{"compound": "AlSb (aluminum antimonide)", "space_group": "F-43m", "system": "oxygen on the antimony sublattice at the Sb-core 90° Shockley partial dislocation, Burgers vector 1/6⟨112⟩, line along ⟨110⟩, glide plane (111), core structure: glide set, with the double-period reconstruction, one defect per 17.5 Å of line", "method": "dielectric-dependent r2SCAN hybrid on r2SCAN geometries", "remark": "the same calculation in r2SCAN missed its lab check in Si; includes the potential of a charged line, which depends on the cell", "segregation energy to the dislocation for charge state -1, sign chosen so that positive means attraction [eV]": 2.48}
{"compound": "GaN (gallium nitride)", "space_group": "P63mc", "system": "Be replacing Ga at an edge-type threading dislocation with an a-type Burgers vector, Burgers vector 1/3⟨11-20⟩, line along [0001], glide plane (1-100), core structure: 8 ring, one defect per 10.4 Å of line", "method": "DFT-r2SCAN", "remark": "this method missed its lab check in Si", "defect–dislocation binding energy at EF = EV + 0.5 eV, positive for attraction [eV]": 2.07, "defect–dislocation binding energy at EF = EV + 2.03 eV, positive for attraction [eV]": 1.75}
{"compound": "GaAs (gallium arsenide)", "space_group": "F-43m", "system": "Ga vacancy at the As-type core of the pure-edge Lomer dislocation, Burgers vector 1/2⟨110⟩, line along ⟨110⟩, glide plane (001), core structure: 5/7 ring, one defect per 16.0 Å of line", "method": "HSE06 on r2SCAN geometries", "remark": "the same calculation in r2SCAN missed its lab check in Si; includes the potential of a charged line, which depends on the cell; the crystal between the cell's cores is strongly sheared", "defect–dislocation binding energy (>0 attractive), Fermi level 47% up the band gap, core charge -1, bulk charge -2 [eV]": 2.00, "segregation energy to the dislocation for charge state -1, sign chosen so that positive means attraction [eV]": 2.24, "segregation energy to the dislocation for charge state -3, sign chosen so that positive means attraction [eV]": 2.03}
{"compound": "InP (indium phosphide)", "space_group": "F-43m", "system": "selenium on the phosphorus sublattice at the In-core 30° Shockley partial dislocation, Burgers vector 1/6⟨112⟩, line along ⟨110⟩, glide plane (111), core structure: glide set, with its core atoms paired along the line, one defect per 16.7 Å of line", "method": "DFT-r2SCAN", "remark": "this method missed its lab check in Si; includes the potential of a charged line, which depends on the cell", "segregation energy to the dislocation for charge state +1, sign chosen so that positive means attraction [eV]": 0.29}
{"compound": "SiC", "space_group": "F-43m", "system": "lithium interstitial at the Si-core 90-degree Shockley partial, Burgers vector 1/6⟨112⟩, line along ⟨110⟩, glide plane (111), core structure: glide set, with the double-period reconstruction, one defect per 12.3 Å of line", "method": "HSE06 on r2SCAN geometries", "remark": "the same calculation in r2SCAN missed its lab check in Si", "defect–dislocation binding energy at EF = EV + 0.64 eV, positive for attraction [eV]": 0.48, "defect–dislocation binding energy at EF = EV + 2.23 eV, positive for attraction [eV]": 0.48}
{"compound": "ZnO (zinc oxide)", "space_group": "P63mc", "system": "Na interstitial at the perfect 1/3⟨11-20⟩(0001) screw dislocation, Burgers vector 1/3⟨11-20⟩, line along ⟨11-20⟩, core structure: shuffle set, in the middle of a six-membered ring, one defect per 12.9 Å of line", "method": "DFT-r2SCAN", "remark": "this method missed its lab check in Si", "segregation energy to the dislocation for charge state +1, sign chosen so that positive means attraction [eV]": 0.31}
{"compound": "W", "space_group": "Im-3m", "system": "Mg substituting for W at a ⟨100⟩ edge dislocation, Burgers vector ⟨100⟩, line along ⟨011⟩, glide plane (011), one defect per 8.9 Å of line", "method": "r2SCAN on PBEsol geometries", "remark": "this method missed its lab check", "defect–dislocation binding energy, positive for attraction [eV]": 1.16}
{"compound": "Ge", "space_group": "Fd-3m", "system": "interstitial Fe at the 30° Shockley partial, Burgers vector 1/6⟨112⟩, line along ⟨110⟩, glide plane (111), core structure: glide set, with its core atoms paired along the line, one defect per 16.1 Å of line", "method": "HSE06 on r2SCAN geometries", "remark": "the same calculation in r2SCAN missed its lab check in Si; an electronic state is unsure", "defect–dislocation binding energy at EF = EV + 0.11 eV, positive for attraction [eV]": 0.14, "defect–dislocation binding energy at EF = EV + 0.61 eV, positive for attraction [eV]": 0.81}